Formula, Symmetry, System, observed, Functional, Remark, Result
InS, -, "atomically thin sheet, two layers, parallel, S over S", -, PBE+D3(BJ), -, electron affinity 4.63 eV
SnBiSbTe4, -, "atomically thin sheet, two layers, turned 180°, Te over a deeper Te", -, PW91, -, electron affinity 4.08 eV
LaNi2Ge2, I4/mmm, -, -, vdW-DF-C09, -, volume 17.1 Å³ per atom
ordered RhSi0.5Ge0.5, Pmc21, 1 + 1 superlattice, -, DFT-PBE, -, calculated band gap 0.00 eV
WS2, -, "sheet, two layers, parallel, S over S", -, DFT-HSE06, -, calculated band gap 2.13 eV
WSTe, -, "atomically thin sheet, two layers, turned 180°, S over a hollow", -, r²SCAN+D3(BJ), doubtful, ionization energy 3.16 eV
Bi2S3, -, atomically thin sheet, -, revPBE+D3(BJ), doubtful: it includes the strain energy of another functional's geometry, formation energy -0.45 eV per atom
Fe2PtNi, P4/mmm, -, -, DFT-PBEsol, -, density of states within about 0.4 eV of the Fermi level 0.793 states/eV per atom; spin polarisation near the Fermi level -28.03 %; largest spin moment on one atom 2.788 μB
Cr2Se2Te, -, atomically thin sheet, -, r²SCAN+rVV10, doubtful: it includes the strain energy of another functional's geometry, formation energy -0.58 eV per atom
cuprite-type Ag2O, -, -, "a = 4.7 Å (diffraction), density = 7200 kg/m³", DFT-r2SCAN, -, lattice constant a 4.754 Å; density 7.164 g/cm³; mean distance to the nearest neighbour 2.058 Å; mean distance from Ag to its 2 nearest neighbours 2.058 Å
ZrTaMo, Cmme, 2 + 2 superlattice, -, EAM (force field), doubtful: it relaxed to a cell whose proportions differ from the given one's by over 8%, shear modulus (Hill average) 62.67 GPa; Young's modulus (Hill average) 167.9 GPa; Poisson's ratio (Hill average) 0.340; longitudinal speed of sound in a polycrystal 4.859 km/s; transverse speed of sound in a polycrystal 2.394 km/s; elastic Debye temperature 301.9 K
ZrTiN2, P-3m1, 2 + 2 superlattice, -, DFT-PBE, -, density of states within about 0.4 eV of the Fermi level 0.357 states/eV per atom
LiLaCdSbAs, Pmmm, 2 + 2 superlattice, -, DFT-r2SCAN, -, volume 24.1 Å³ per atom
PdPtAu2, P-6m2, 1 + 1 superlattice, -, DFT-r2SCAN, -, density of states within about 0.4 eV of the Fermi level 0.586 states/eV per atom
Ca2ScReO6, Fm-3m, -, -, DFT-r2SCAN, doubtful, spin polarisation near the Fermi level 86.40 %; largest spin moment on one atom 1.560 μB
WSSe, -, "atomically thin sheet, two layers, parallel, S over W", -, DFT-PBE, doubtful, electron affinity 3.22 eV
AgYF4, R-3m, -, -, DFT (LDA), -, hole mass (harmonic mean over directions) 3.102 m_e
CdHgZn2Se2Te2, Pm, 1 + 1 superlattice, -, RPBE, -, electron effective mass 0.05 electron masses
PdBr2, R-3m, -, -, LDA (VWN), doubtful, density of states within about 0.4 eV of the Fermi level 1.327 states/eV per atom
NaLiAl2S4, P3m1, 3 + 3 superlattice, -, SevenNet-l3i5 (machine-learned potential), -, formation energy -1.07 eV per atom
WTe2, -, "atomically thin sheet, two layers, parallel, Te over W", -, DFT-r2SCAN, -, calculated band gap 1.16 eV
NiFe, P-6m2, -, -, DFT-PBEsol, -, formation energy 0.02 eV per atom
MgGeP2, I-42d, -, "MgGeP2 (sphalerite, F-43m): band gap = 2.0 eV", HSE06@PBE, -, calculated band gap 2.10 eV
ScAu3, P63/mmc, -, -, MACE-MPA-0 (machine-learned potential), -, volume 18.4 Å³ per atom
CaCl2, -, atomically thin sheet, -, r²SCAN+D3(BJ), -, calculated smallest direct gap 6.662 eV
VSe2, P-3m1, -, -, r²SCAN+rVV10, not the ground state, density of states within about 0.4 eV of the Fermi level 0.491 states/eV per atom; spin polarisation near the Fermi level 52.96 %; largest spin moment on one atom 1.187 μB
MoSSe, -, "atomically thin sheet, two layers, parallel, Se over Mo", -, DFT-PBE, doubtful, electron affinity 5.06 eV
ordered NiSi0.25Ge0.75, Pm, -, -, DFT (LDA), -, density of states within about 0.4 eV of the Fermi level 0.323 states/eV per atom
ZrTi2VSi4, Pmmm, -, -, RPBE, -, density of states within about 0.4 eV of the Fermi level 0.648 states/eV per atom
Ta6SnSb, F4132, 2 + 2 superlattice, -, DFT (LDA), -, volume 17.8 Å³ per atom
CoPtNi, P3m1, -, -, DFT (LDA), -, magnetic moment 0.90 μB per atom
LiGaSe2, P-3m1, -, -, PBE+D3, -, electron effective mass 0.30 electron masses